Task: estimate the PBEsol result for diffusion of oxygen-site nitrogen via oxygen vacancies in zircon-type HfSiO$_{4}$ (path: the lowest for long-range travel along one line, charge -1) (remark: a rival form or path lies close; not checked against measurements).
Answer: ΔP$_{min}$, lowest principal value of the transition-state elastic dipole tensor less the orientational average of the ground-state one (P > 0 for expansion) -0.3 eV, middle principal value of the elastic dipole difference between the transition state and the orientational average of the ground state, positive for expansion 4.6 eV and largest eigenvalue of ΔP$_{ij}$ = P$_{ij}$(saddle) − ⟨P$_{ij}$(ground state)⟩ averaged over orientations (positive for lattice expansion) 14.7 eV

Task: estimate the HSE06 result for N migration by the interstitial mechanism in zinc-blende InP in F-43m (path: the lowest for long-range travel, charge +1) (remark: a change of spin could lower the barrier; a rival form or path lies close; the same calculation in r2SCAN missed its lab check).
Answer: ΔP$_{min}$, lowest principal value of the transition-state elastic dipole tensor less the orientational average of the ground-state one (P > 0 for expansion) -5.4 eV, middle principal value of the elastic dipole difference between the transition state and the orientational average of the ground state, positive for expansion -2.0 eV and largest eigenvalue of ΔP$_{ij}$ = P$_{ij}$(saddle) − ⟨P$_{ij}$(ground state)⟩ averaged over orientations (positive for lattice expansion) 4.6 eV

Task: estimate the r²SCAN result for cobalt hopping between interstitial positions in zinc-blende ZnS in F$\bar{4}$3m, cubic (path: the lowest for long-range travel, charge +1) (remark: not checked against measurements).
Answer: ΔP$_{min}$, lowest principal value of the transition-state elastic dipole tensor less the orientational average of the ground-state one (P > 0 for expansion) 1.9 eV, middle principal value of the elastic dipole difference between the transition state and the orientational average of the ground state, positive for expansion 3.3 eV and largest eigenvalue of ΔP$_{ij}$ = P$_{ij}$(saddle) − ⟨P$_{ij}$(ground state)⟩ averaged over orientations (positive for lattice expansion) 4.3 eV

Q: What does HSE06 give for germanium hopping between interstitial positions in zinc-blende AlAs (path: the lowest for long-range travel, charge +2) (remark: not checked against measurements)?
A: The ΔP$_{min}$, lowest principal value of the transition-state elastic dipole tensor less the orientational average of the ground-state one (P > 0 for expansion) is -3.4 eV, the middle principal value of the elastic dipole difference between the transition state and the orientational average of the ground state, positive for expansion is 7.1 eV and the largest eigenvalue of ΔP$_{ij}$ = P$_{ij}$(saddle) − ⟨P$_{ij}$(ground state)⟩ averaged over orientations (positive for lattice expansion) is 7.1 eV.

Task: estimate the PBEsol result for Co migration by the interstitial mechanism in Si2N2O in Cmc21 (path: the lowest for long-range travel along one line, charge +1) (remark: a rival form or path lies close; the supercell may bias an open shell's anisotropy; not checked against measurements).
Answer: ΔP$_{min}$, lowest principal value of the transition-state elastic dipole tensor less the orientational average of the ground-state one (P > 0 for expansion) 4.4 eV, middle principal value of the elastic dipole difference between the transition state and the orientational average of the ground state, positive for expansion 4.7 eV and largest eigenvalue of ΔP$_{ij}$ = P$_{ij}$(saddle) − ⟨P$_{ij}$(ground state)⟩ averaged over orientations (positive for lattice expansion) 8.0 eV

Task: estimate the r²SCAN result for gold hopping between interstitial positions in periclase (MgO) (path: the lowest for long-range travel, charge -1) (remark: a rival form or path lies close; not checked against measurements).
Answer: ΔP$_{min}$, lowest principal value of the transition-state elastic dipole tensor less the orientational average of the ground-state one (P > 0 for expansion) -16.8 eV, middle principal value of the elastic dipole difference between the transition state and the orientational average of the ground state, positive for expansion 5.9 eV and largest eigenvalue of ΔP$_{ij}$ = P$_{ij}$(saddle) − ⟨P$_{ij}$(ground state)⟩ averaged over orientations (positive for lattice expansion) 14.8 eV

Task: estimate the PBEsol result for bromine hopping between interstitial positions in rhombohedral LaAlO$_{3}$ (path: the lowest for long-range travel, charge +1) (remark: rough, as the host's stress is far from linear; a rival form or path lies close; an unconfirmed saddle; depends on the cell's size; not checked against measurements).
Answer: ΔP$_{min}$, lowest principal value of the transition-state elastic dipole tensor less the orientational average of the ground-state one (P > 0 for expansion) -12.9 eV, middle principal value of the elastic dipole difference between the transition state and the orientational average of the ground state, positive for expansion -4.5 eV and largest eigenvalue of ΔP$_{ij}$ = P$_{ij}$(saddle) − ⟨P$_{ij}$(ground state)⟩ averaged over orientations (positive for lattice expansion) 16.5 eV

Task: estimate the RPBE result for diffusion of silver-site gallium via silver vacancies in Ag in Fm$\bar{3}$m, cubic (path: the lowest for long-range travel) (remark: the same calculation in PBEsol missed its lab check).
Answer: ΔP$_{min}$, lowest principal value of the transition-state elastic dipole tensor less the orientational average of the ground-state one (P > 0 for expansion) -0.1 eV, middle principal value of the elastic dipole difference between the transition state and the orientational average of the ground state, positive for expansion 0.4 eV and largest eigenvalue of ΔP$_{ij}$ = P$_{ij}$(saddle) − ⟨P$_{ij}$(ground state)⟩ averaged over orientations (positive for lattice expansion) 3.9 eV

Task: estimate the PBEsol result for manganese hopping between interstitial positions in cubic Y$_{2}$O$_{3}$ (path: the lowest for long-range travel, charge +3) (remark: depends on the cell's size; a rival form or path lies close; the supercell may bias an open shell's anisotropy; not checked against measurements).
Answer: ΔP$_{min}$, lowest principal value of the transition-state elastic dipole tensor less the orientational average of the ground-state one (P > 0 for expansion) -16.0 eV, middle principal value of the elastic dipole difference between the transition state and the orientational average of the ground state, positive for expansion -3.1 eV and largest eigenvalue of ΔP$_{ij}$ = P$_{ij}$(saddle) − ⟨P$_{ij}$(ground state)⟩ averaged over orientations (positive for lattice expansion) 7.4 eV

Task: estimate the HSE06 result for argon hopping between interstitial positions in zinc-blende GaP in F$\bar{4}$3m, cubic (path: the lowest for long-range travel, charge 0) (remark: not checked against measurements).
Answer: ΔP$_{min}$, lowest principal value of the transition-state elastic dipole tensor less the orientational average of the ground-state one (P > 0 for expansion) -4.3 eV, middle principal value of the elastic dipole difference between the transition state and the orientational average of the ground state, positive for expansion -2.8 eV and largest eigenvalue of ΔP$_{ij}$ = P$_{ij}$(saddle) − ⟨P$_{ij}$(ground state)⟩ averaged over orientations (positive for lattice expansion) 12.1 eV

Q: What does PBEsol give for calcium hopping between interstitial positions in quartz-type GeO$_{2}$ (path: the lowest for long-range travel along one line, charge +2) (remark: not checked against measurements)?
A: The ΔP$_{min}$, lowest principal value of the transition-state elastic dipole tensor less the orientational average of the ground-state one (P > 0 for expansion) is -4.4 eV, the middle principal value of the elastic dipole difference between the transition state and the orientational average of the ground state, positive for expansion is -0.8 eV and the largest eigenvalue of ΔP$_{ij}$ = P$_{ij}$(saddle) − ⟨P$_{ij}$(ground state)⟩ averaged over orientations (positive for lattice expansion) is 5.0 eV.